[GAM] BaGa4O7 in C2/c (remark: doubtful: it includes the strain energy of another functional's geometry): E_form = -1.9 eV atom⁻¹
[LDA] Ga5AlN5As in P3 (remark: doubtful: it includes the strain energy of another functional's geometry): E_form = -0.7 eV atom⁻¹
[MACE-MPA-0 (machine-learned potential)] In3Au2Sb5 in C2/m: E_form = 0.0 eV atom⁻¹
[PBEsol] TiNb3Ga2 in Cmmm: E_form = -0.3 eV atom⁻¹
[PBEsol] Rb2Na2Pb4SbAs3 in Cm: E_form = -0.3 eV atom⁻¹
[r2SCAN] FrCuF3 in I4/mcm: E_form = -2.3 eV atom⁻¹
[MACE-MPA-0 (machine-learned potential)] FePt4Ni7 in P-1: E_form = -0.1 eV atom⁻¹
[LDA] Ba3Sr5S8 in Amm2 (remark: doubtful: it includes the strain energy of another functional's geometry): E_form = -2.2 eV atom⁻¹
[r2SCAN] V2GaC in R-3m: E_form = -0.5 eV atom⁻¹
[rMS-RPBEl] Sc3Al2As3Se3 in Pmm2: E_form = -0.9 eV atom⁻¹
[rev-vdW-DF2] HgVO3 in P-1: E_form = -1.9 eV atom⁻¹
[r2SCAN] Al4PAsSb2 in Amm2: E_form = -0.4 eV atom⁻¹
[N12] La3Cu4P4O2 in I4/mmm (remark: doubtful: it includes the strain energy of another functional's geometry): E_form = -1.5 eV atom⁻¹
[r2SCAN+D4] YbCuBi in P6_3mc: E_form = -0.6 eV atom⁻¹
[HSE06] Cs2InBr5 in I4mm: E_form = -1.6 eV atom⁻¹
[HSE06] Y2Pt2In3 in C2/m (remark: doubtful: it includes the strain energy of another functional's geometry): E_form = -1.0 eV atom⁻¹
[PET-OMAD-S+D3(BJ) (machine-learned potential)] RhTeBr in C2/m, sheet, 1 layer: E_form = -0.3 eV atom⁻¹
[rev-vdW-DF2] AlGaIn6N6As2 in Cm: E_form = -0.1 eV atom⁻¹
[r2SCAN+D3(BJ)] silver(II) triflate in P-1, freestanding sheet, 1 layer: E_form = -1.4 eV atom⁻¹
[MACE-MPA-0 (machine-learned potential)] Co2SnGe in P2_1/c: E_form = -0.1 eV atom⁻¹
[BEEF-vdW] Ir4Sn3Pb in Imm2: E_form = -0.1 eV atom⁻¹
[BEEF-vdW] nickel metasilicate in C2/c (remark: doubtful: it includes the strain energy of another functional's geometry): E_form = -1.9 eV atom⁻¹
[r2SCAN] Sc2ZnN in Cmcm: E_form = -1.3 eV atom⁻¹
[HSE06] PtAu4 in I4/m (remark: doubtful: it includes the strain energy of another functional's geometry): E_form = 0.0 eV atom⁻¹